TlInB2O6 [R-3] (-3% biaxial strain in the (11-20) plane, other dimensions held) was studied in HSE06@PBE, where its computed smallest direct gap equals 4.231 eV.